Simulation summary

Formula	Symmetry	System	Theory	Result
ordered Cs1.5Rb0.5AgBi	No. 6	neutral bismuth vacancy (site 2 of 2), 32-atom simulation cell, with respect to the elemental phases	PBEsol	E_f 2.34 eV
Sc2SiSe	No. 166	(11-20) surface, film thickness 3.8 Å	BEEF-vdW	IP 4.57 eV